Computed values

According to r2SCAN meta-GGA, diffusion of Ag along the fcc Au Σ5 (310)[001] symmetric tilt GB (remark: this method missed its lab check) has an E$_{seg}$ relative to the most stable bulk Au site (negative = bound) of -0.03 eV.